Compound  Symmetry  System  Functional  Result
ThDy2CaS6  P21/m  -  r2SCAN  mean atomic volume 22.6 Å³ per atom
Rh3Tc3NaP4  P-6m2  (10-11)-oriented surface  PET-MAD (on structures that it relaxed, not DFT)  dissociative adsorption barrier of gas-phase N2 (MLIP, on MLIP-relaxed structures) 0.19 eV; N2 dissociation barrier from the adsorbed state, with energies and relaxed structures from a machine-learned interatomic potential 1.36 eV
PbPd2Dy5  I4/mcm  -  r2SCAN  ρ 9.96 g cm⁻³; energy above the lowest-energy combination of other phases 21 meV per atom; total density of states (TDOS) at EF 0.91 per eV per atom
Ga2O3  P-3m1  (0001)-oriented surface  r2SCAN+rVV10  E_surf 0.23 J/m²